{"compound": "Na6MnCl8", "space_group": "Fm-3m", "method": "DFT (PBEsol)", "lattice constant a [Å]": 11.15, "density [g/cm³]": 2.285, "mean distance to the nearest neighbour [Å]": 2.665, "mean distance from Na to its 6 nearest neighbours [Å]": 2.795, "expt.": "a = 11.227 Å (Mg6MnO8 type, powder, 300 K, X-ray and neutron diffraction)"}
{"compound": "orthorhombic InGa2Sb3", "space_group": "Imm2", "system": "(100) face, d_slab = 6.6 Å", "method": "DFT (PBEsol)", "work function [eV]": 4.60}
{"compound": "tetragonal TaNiAl2", "space_group": "I-4m2", "method": "SevenNet-l3i5 (machine-learned potential)", "volume [Å³/atom]": 14.8}
{"compound": "monoclinic Ga3SeS2", "space_group": "C2/m", "system": "sheet, 2 monolayers", "method": "r2SCAN+rVV10", "ionization energy [eV]": 5.96}
{"compound": "TaSeSI2", "system": "sheet", "method": "PBE0@PBE", "theoretical band gap [eV]": 2.85}
{"compound": "ordered Mg0.5Zn0.5Se", "system": "(11-20) film, thickness: approx. 10 Å", "method": "revPBE+D3(BJ)", "electron affinity [eV]": 3.41}
{"compound": "orthorhombic GaSBr", "space_group": "Pmmn", "system": "sheet, layer count 1", "method": "PBE+D3(BJ)", "cleavage energy [J/m2]": 0.25}
{"compound": "B2 FeCo", "space_group": "Pm-3m", "method": "revPBE", "largest spin moment on one atom [μB]": 2.821, "expt.": "ordered moment 3 μB (CuZn type, for Fe, ordered state)"}
{"compound": "Ba4ICl7", "space_group": "Pm", "system": "neutral H interstitial, 24-atom cell", "method": "PBE+D3", "net spin moment of the cell [μB]": 1}
{"compound": "Al5P4As", "space_group": "R3m", "system": "neutral Al vacancy (site 3 of 5), 70-atom cell, from the pure elements", "method": "DFT (PBE)", "defect formation energy [eV]": 5.05}
{"compound": "AuAlAsBr", "space_group": "Cc", "system": "(010) surface, 18.2 Å film", "method": "DFT (PBEsol)", "mean distance to the nearest neighbour [Å]": 2.434, "distance between the film's outermost nuclei [Å]": 17.75, "shortest distance between two atoms [Å]": 2.351}
{"compound": "O3-NaCoO2", "space_group": "R-3m", "method": "DFT (LDA)", "theoretical band gap [eV]": 0.83}